DFT results

| Crystal | Space group | System | Functional | Remark | Net magnetic moment [μB per atom] |
|---|---|---|---|---|---|
| K2InMnF6 | Fm-3m | - | r2SCAN meta-GGA | - | 0.42 |
| Fe3IrPt3Ni | P2/m | - | DFT-LDA | - | 1.28 |
| Co2NCl | P3m1 | - | DFT (PBE) | doubtful | 0.27 |
| ZrW4Ti3Si8 | Pm | ε_[100] = -1.5%, uniaxial | DFT (PBE) | - | 0.00 |